Calculated properties

SrRh2Al8 (Pbam, #55) was studied in r²SCAN, where its computed band gap equals 0.0 eV. KCuPu2Te4 (Cmcm, #63) was studied in HSE06, where its computed band gap equals 1.1 eV. Na2Cu(SO4)2·2H2O (P21/c) was studied in r²SCAN, where its computed band gap equals 1.7 eV. La6GeSe2S3 (C2/m, #12) was studied in HSE06, where its computed band gap equals 0.0 eV.